Computed values

* gaseous CaF, name: calcium monofluoride: binary-encounter-Bethe (BEB) theory on G0W0 levels//ωB97X-D3(BJ) (remark: not checked against measurements) total electron-impact ionization cross section Q_ion(50 eV) 5.48 Å², total electron-impact ionization cross section Q_ion(70 eV) 5.32 Å², total electron-impact ionization cross section Q_ion(100 eV) 4.91 Å², total electron-impact ionization cross section Q_ion(200 eV) 3.76 Å², total electron-impact ionization cross section Q_ion(500 eV) 2.20 Å², total electron-impact ionization cross section Q_ion(1000 eV) 1.34 Å²
* fluorinated (10-10)-oriented wurtzite ZnO, fluorine areal density 11.9×10¹⁴ cm⁻², ligand transfer F* + AlF(CH3)2 → CH3* + AlF2(CH3), which hands CH3 to a top Zn atom (originally bonded to 4 F and 1 O), cell area 1.34 nm²: r2SCAN+rVV10 (remark: the surface is metastable, as it has a lower form) ZPE correction to the activation energy from the adsorbed state 0.00 eV, change in zero-point energy from the separated reactants to the transition state 0.05 eV, ΔZPE_ads (before reaction) 0.05 eV, reaction ZPE change, ΔZPE_rxn (separated products minus separated reactants) 0.00 eV
* amorphous InGaO_x (In/Ga = 1/2), In atom (bonded to 6 O; 3.86 Å from the defect) at an O vacancy (charge +2; the missing O was bonded to 1 In and 2 Ga; nearest metals In at 2.1 Å, Ga at 2.2 Å, Ga at 2.4 Å, Ga at 3.0 Å and Ga at 3.7 Å): LAK on r2SCAN geometries (remark: such values missed their lab check, which had only other elements; a learned potential made the glass; includes a lasting rearrangement of the glass) indium-115 quadrupolar coupling C_Q -153 MHz
* AlN, O–S defect pair (ON–SN), charge +1, spin 1/2, about C1 symmetry, nucleus: Al with 4 N at 1.87 to 1.89 Å, 5.01 Å from the atom with the most spin: PBEsol on HSE06 geometries (remark: this charge is never the stable one; the isotropic part lacks core polarization) ²⁷Al isotropic hyperfine coupling constant 36.9 MHz, axial part b of the aluminum-27 hyperfine interaction (A∥ = A_iso + 2b) 1.67 MHz
* the reaction MoO2Br2* → MoOBr2* + O* on Mo(321) precovered with 6.3 Br per nm², 1.11 nm² cell: rev-vdW-DF2 (remark: the layer rearranges into a higher form than its reference, and a lower one may exist) transition-state Mo–O bond length for the bond being broken 2.67 angstrom, transition-state imaginary-mode wavenumber with immobile slab atoms, sign dropped 68 1/cm, net Bader charge of the adsorbate at the transition state -2.03 e, ZPVE correction to the forward barrier height -0.01 eV
* one Br atom on a suspended h-BN monolayer with a B-centred tetravacancy (the B and its three nearest neighbours removed), at the maximum of the minimum-energy path through the sheet: r2SCAN+rVV10 (remark: bonds of the sheet break open) absolute height relative to the sheet midplane 0.01 angstrom, Bader charge on Br -0.65 e, PAW-sphere magnetic moment of Br 0.00 μB, minimum Br(guest)–B(sheet) distance 1.92 angstrom, largest sheet-atom displacement 0.46 angstrom, substrate deformation energy 2.83 eV
* β-SiC, Mg substitutional on Si (MgSi), overall spin moment 1 μB when the defect charge is -1, 0 μB when it is -2: HSE06 (remark: such values missed their lab check) emission FWHM at 0 K for hole capture in charge state -2 0.37 eV
* Ni2Al3 (P-3m1), vacancy-assisted In migration, replacing aluminum, with an aluminum-site vacancy as its partner: RPBE on r2SCAN geometries (remark: not checked against measurements; an upper bound; activation energies built on it missed their lab check) barrier to migration parallel to the (001) plane 1.04 eV, upper limit on the migration energy for diffusion in all three dimensions 1.44 eV, maximum saddle-point energy of the dopant-moving jumps, with the lowest dopant–vacancy pair as zero 0.47 eV
* c-BAs, Bi substitutional on B (BiB), ground-state structure at each charge state q: HSEsol (remark: not checked against measurements) double donor level (+/2+) above Ev 0.57 eV, dε(+2/+1)/dP, referenced to the VBM 0 meV/GPa, pressure coefficient of the depth of the (+2/+1) charge transition level below the conduction band edge -6 meV/GPa
* A-La2O3, C substitutional on La (CLa), total magnetic moment 0 μB for q = -1 and 1 μB for q = -2, metastable configuration at q = -1: HSE06 (remark: it has rearranged away from the named sites; one charge is never the lowest (negative U); the same atoms are lower as another defect) double acceptor level (2-/-) above Ev 4.40 eV, double acceptor level (2-/-) below Ec 0.84 eV
* anatase TiO2, Co substitutional on Ti (CoTi), total magnetic moment 3 μB for q = 0 and 4 μB for q = -1, metastable configuration at q = 0: r2SCAN + one-dimensional multiphonon theory with HSE06 coupling (remark: the same atoms are lower as another defect; a lower electronic state was found; the carrier changes its orbital on the way; the host also self-traps holes; from an extrapolated curve; such values missed their lab check badly, and real capture can be far faster) σp (direct multiphonon, 300 K, q = -1) 1.4e-14 cm²
* diamond-cubic Ge (Fd-3m), Nb on Ge's site, charge +1, Nb relaxed off the site, like an interstitial beside a vacancy: HSE06 (remark: rough, as its electronic state depends on the k-points; the force constants are rough) Nb–Ge stretching force constant for the nearest Ge among the neighbors of Nb and of its initial site 8.2 eV/Å², longitudinal force constant between Nb and each of the 2nd to 3rd nearest Ge atoms neighboring it or its starting site 5.5 eV/Å², stretching constant k(Nb–Ge) for the 4th–6th nearest Ge among atoms neighboring Nb or its starting site 5.4 eV/Å², stretching constant k(Nb–Ge) for the 7th–8th nearest Ge among atoms neighboring Nb or its starting site 1.6 eV/Å², radial force constant for the 9th shortest Nb–Ge contact (counting Ge atoms neighbouring Nb or its unrelaxed site) 1.4 eV/Å², radial force constant for the 10th shortest Nb–Ge contact (counting Ge atoms neighbouring Nb or its unrelaxed site) 0.3 eV/Å²
* α-cristobalite SiO2(101) surface with 4.9 single silanol groups/nm², reaction Zr-O-H* + SiH3(NiPr2) → Zr-O-SiH3* + HNiPr2 (next cycle's ligand exchange; following O-H* + ZrCl4 → O-ZrCl3* + HCl and then O-ZrCl3* + H2O → O-ZrCl2(OH)* + HCl and then O-ZrCl2(OH)* + H2O → O-ZrCl(OH)2* + HCl and then O-ZrCl(OH)2* + H2O → O-Zr(OH)3* + HCl; the grafted Zr is bonded to one O and one OH of the surface), simulation cell of area 1.63 nm²: r2SCAN+rVV10 zero-point correction to the activation barrier (from an intermediate) -0.03 eV, ΔE_ZPE of the TS, referenced to infinitely separated reactants 0.02 eV, ΔZPE of adsorption prior to reaction -0.03 eV, ΔZPVE from isolated reactants to isolated products 0.04 eV
* an N vacancy with added H near the interface of Si3N4 on the polar faces of GaN, 5.1 Å into the amorphous Si3N4 from interface 1, the Ga face, (0001), of GaN against Si3N4: r2SCAN (remark: one site in one model; includes a wider rearrangement of the stack; the passivant doesn't stay bonded at the defect; its rebonding leaves an atom further out short of a bond; its depth differs with its charge; not checked against measurements) Eb(H) at constant q = +1 (vs. free H atom, Eb > 0 means bound) 3.31 eV, Eb(H) at constant q = 0 (vs. free H atom, Eb > 0 means bound) 2.71 eV, E_bind(H) (isolated-atom reference, exothermic positive, EF at midgap of GaN) 3.62 eV, BE w.r.t. free H atom (positive = bound, EF at GaN CB edge) 2.83 eV
* W_6 on hydroxylated monoclinic HfO2(-111) (2.3 terminal, 2.3 bridging OH per nm²), not reacted with the substrate: HSE06+D3(BJ)//r2SCAN+rVV10 (remark: the same calculation in r2SCAN+rVV10 missed its lab check; rests on an intact structure that is metastable against reacting with the surface; a lower structure may have been missed; the flat form isn't level) energy of the heaped or upright form relative to the flat-lying form -2.73 eV
* F at the coincidence interface of Ru(0001) with Ti(0001), one solute atom per 1.01 nm², matched at 16:13 surface cells, rotated by 13.9°, Ti strained by 2.2% and 2.2%: r2SCAN (remark: not checked against measurements; an idealized interface, with no sites tried inside the Ti; a lower structure may exist; a lower, rearranged form isn't counted; the conductor would break within itself first) E_seg,FS (solute, bulk Ru substitutional site to Ru fracture surface, negative if bound) -5.07 eV
* a single O adatom on W(100): r2SCAN+rVV10 (remark: not checked against measurements; the program warned about an electronic state; the slab's magnetism may be an artefact) Ead, free-atom reference (negative for exothermic adsorption) -7.310 eV
* Si, N–Sn defect pair (NSi–SnSi), overall spin moment 1 μB when the defect charge is 0, 0 μB when it is -1: DD-r2SCAN (remark: such values missed their lab check) emission FWHM at 0 K for hole capture in charge state -1 0.18 eV
* near-interface Si dangling bond with three O back-bonds at SiO2/Si-strained Si0.5Ge0.5(001), 3.6 Å into the amorphous SiO2 from interface 2, total charge 0, reaction: Si-F + H2O → Si-OH + HF: HISS + transition-state theory with a kT/h prefactor (remark: one path at one site in one model; not checked against measurements) log₁₀ of the forward reaction rate (s⁻¹) including zero-point energy at 125 °C -3.0, log₁₀ of the forward reaction rate (s⁻¹) including zero-point energy at 400 °C 3.7
* reaction SiCl3OCH3* → SiCl2OCH3* + Cl* on Si-terminated ZrSi2(021) (axes c < a < b): rev-vdW-DF2 (remark: not checked against measurements; an adsorbed state has a lower form, perhaps behind a barrier) ΔE of reaction with adsorbates at infinite separation -1.87 eV
* V_Ge near the SiO2/Si0.75Ge0.25(110) interface with Si0.75Ge0.25 coherently strained to Si, at a depth of 4.8 Å in the Si0.75Ge0.25 from interface 1, with 1 Ge + 3 Si as nearest neighbors: HSE06 (remark: one site in one model; one charge is only metastable; the defect moves or rebonds away from this site; its rebonding leaves an atom further out short of a bond; not converged with the cell's size; this method missed its lab check) trap energy ET − Ev in Si0.75Ge0.25 band-edge reference, vertical transition -3 → -4 1.46 eV, reorganization energy in the final charge state, q = -3 → -4 0.27 eV, trap energy ET − Ev in Si0.75Ge0.25 band-edge reference, vertical transition -4 → -3 1.03 eV, reorganization energy in the final charge state, q = -4 → -3 0.15 eV, ΔQ (-3/-4) 3.4 amu^½ Å
* V at the Mo(110)/TiN(111) coincidence interface with Ti-terminated TiN, areal solute density 1/0.98 nm⁻², commensurate 14:13 surface cells, θ = 0.8°, ε(TiN) = 0.2%, -2.7%: RPBE (remark: not checked against measurements; an idealized interface, with no sites tried inside the TiN) minimum segregation energy over all sites, relative to a substitutional site in bulk Mo (negative if bound) 0.06 eV
* the aqueous cleavage of the Si-N bond of Si(OSiH3)(NH2)2-NHSiH3 (a cluster model of silicon oxynitride) by HF2⁻ with NH4⁺, 3 further explicit waters, etchant at 1 mol/L, its parts already together, an alternative to the lowest path found, associative path: ωB97M-V/C-PCM//B3LYP-D4 (remark: this method missed its lab check; ωB97M-V's Si-N barriers are far below those from measured etch rates) activation free energy at 25 °C (largest rise from the reactants or any earlier minimum) 73.3 kJ mol⁻¹
* F on O's site in amorphous Ga-Zn oxide (Ga:Zn = 1:2), mean over sites, Fermi level at the conduction band minimum, against ½F2 and ½O2: HISS (remark: a learned potential made the glass; not checked against measurements) charged-state formation energy (q = +1) -0.14 eV
* cubic diamond (C), As–C defect pair (As_C–C_i), charge +2, spin 1/2, about Cs symmetry, nucleus: C with 3 C at 1.31 to 1.43 Å, part of the defect and with the most spin: HSE06 isotropic HFCC for ¹³C 118 MHz, dipolar ¹³C hyperfine coupling constant T (A∥ = a_iso + 2T) 69.0 MHz, net spin within the atom's Voronoi cell 0.586 electrons, atomic s spin population ρs (PAW sphere) 0.028 electrons, site-projected net spin of p character (PAW sphere) 0.371 electrons
* RhO(CH2CHCH2)* → Rh(CH2CHCH2)* + O* on Rh(100): r2SCAN+rVV10//rev-vdW-DF2 (remark: the same calculation in rev-vdW-DF2 missed its lab check) activation energy (Ea) relative to the adsorbed reactant state 0.23 eV
* gas-phase protolysis NbCp(CO)4 + CH3OH → Nb(CH3O)(CO)4 + CpH: transition-state theory with Eckart tunneling on PW6B95-D3(BJ)//ωB97X-D3(BJ) (remark: the same calculation in ωB97M-V missed its lab check on rates) decadic logarithm of the reaction rate constant in cm³ per molecule per second at 100 °C in the high-pressure limit -32.8, decadic logarithm of the reaction rate constant in cm³ per molecule per second at 200 °C in the high-pressure limit -29.0, decadic logarithm of the reaction rate constant in cm³ per molecule per second at 300 °C in the high-pressure limit -26.4, decadic logarithm of the reaction rate constant in cm³ per molecule per second at 400 °C in the high-pressure limit -24.6
* reaction Ru(chd)(CO)3* → Ru(CO)3* + chd* on Ru(10-15) precovered with 5.9 NH per nm², 1.69 nm² cell, chd: 1,3-cyclohexadiene: optB88-vdW//rev-vdW-DF2 (remark: the same calculation in rev-vdW-DF2 missed its lab check on clean surfaces' barriers; the layer rearranges into a higher form than its reference, and a lower one may exist; the search may have missed a lower arrangement of the layer; the clean surface was searched harder than the layer; DFT didn't follow the whole path; it binds differently on the clean surface; the clean surface's value is doubtful) ΔETS relative to the clean surface (gas-phase reference for both) 1.79 eV
* alpha-quartz GeO2 (P3121), vacancy of Ge next to a vacancy of O, charge +1, spin 1/2, about C1 symmetry, nucleus: Ge with 4 O at 1.74 to 1.77 Å, 1.77 Å from the atom with the most spin: DD-PBE0 on HSE06 geometries (remark: the isotropic part lacks core polarization) ⁷³Ge isotropic HF parameter a 27.7 MHz, b(⁷³Ge) (hyperfine tensor with A∥ = a + 2b) -0.67 MHz
* InGaZnO4 (P2/m), Al–F defect pair (Al_Ga–F_i), cation-ordered structure, total magnetic moment 1 μB for q = 0 and 0 μB for q = -1: r2SCAN (remark: from an extrapolated curve; such barriers missed their lab check, and real ones can be far lower) non-radiative electron-capture barrier by Marcus theory, starting from charge state 0 0.67 eV, classical barrier for hole capture at charge state -1 (configuration-coordinate diagram) 0.02 eV, Marcus-theory energy barrier to hole capture, initial charge -1 0.02 eV
* amorphous InGaO_x (In/Ga = 1/5), O atom (neighbours Ga at 1.82 Å (which has 4 O), Ga at 1.89 Å (4 O), Ga at 2.12 Å (5 O); 2.59 Å from the defect) at an O vacancy (charge 0; the missing O was bonded to 3 Ga; nearest metals Ga at 1.4 Å, Ga at 1.7 Å, Ga at 2.1 Å, Ga at 3.1 Å and Ga at 3.6 Å): r2SCAN ΔSCF (remark: not checked against measurements; a learned potential made the glass) ΔEB(O 1s) with respect to the pristine-film O average -0.41 eV
* isolated Au adatom on 2% biaxially compressed free-standing monolayer 2H-WSe2: HSE06 (remark: a charge is only barely stable) preferred charge state when the Fermi level lies at the middle of the band gap 0.00 e, highest accessible stable charge state q 1 e, lowest stable charge state -1 e